First-principles data

PBEsol+DMFT predicts that VTi₃Si₂N₂ (P3̄m1) has a theoretical band gap of 0.0 eV.

r2SCAN+D3(BJ) gives Hf2Sn3Te10 (P-3m1) (-2% biaxial strain in the (0001) plane) a lattice constant a of 3.970 Å, a lattice constant c of 34.30 Å, a density of 7.054 g/cm³, a mean distance to the nearest neighbour of 2.900 Å, a shortest distance from Sn to its first shell of neighbours of 2.911 Å and a longest distance from Sn to its first shell of neighbours of 2.916 Å.

HSEsol gives Ru₂V₂Ti₂NbZr (P4̄m2) a theoretical band gap of 0.0 eV.

HSE06 predicts that Zn₂Rh₃Ba (P6/mmm) (remark: doubtful: the average over energy may be far from the value at the Fermi level itself, and can even change the other way) has a density of states within about 0.2 eV of the Fermi level of 0.394 states/eV per atom.